First-principles data

When orthorhombic MgTlInSnS4 (I222) is calculated with r²SCAN+rVV10 (remark: doubtful: the cell and its end members may not have kept one structure), the energy relative to the composition-weighted average of MgTl2SnS4 and MgIn2SnS4 in their I-42m forms is 1.757 meV atom⁻¹.